Within PBE0-D3(BJ)//ωB97X-D3(BJ), the gas-phase dissociation POBr3 → PBr3 + O (remark: not checked against measurements) is found to have a bond dissociation energy at 0 K of 5.00 eV.
Within r2SCAN-D4//ωB97X-D3(BJ), the gas-phase dissociative electron attachment e⁻ + 4-MeC6H4NH2 → C7H8N (SMILES Cc1ccc([NH])cc1) + H⁻ (parent molecule: 4-methylaniline) (remark: not checked against measurements) is found to have a thermochemical threshold energy at 0 K of 2.96 eV.